Computed values

Neutral Sc_Cu in ScTiCu₄Al₂ in P4/mmm (32-atom supercell, elemental reference states) was studied in r2SCAN meta-GGA, where its formation energy E_f equals 1.99 eV. Within r²SCAN+rVV10, Co_W in 2H-WSe₂ (1 out of 8) is found to have an a-axis length of 3.319 Å, a unit cell dimension c of 13.09 Å, a ⟨dNN⟩ (dopant site, 6-fold coordination) of 2.475 Å and an atomic volume change ΔΩ/Ω0 of 0.191 %.